1. tetragonal intermetallic Pd3Al2 [#139]: DFT (r2SCAN) real part of the dielectric function at 633 nm -10, imaginary relative permittivity (2nk) at 633 nm 7.1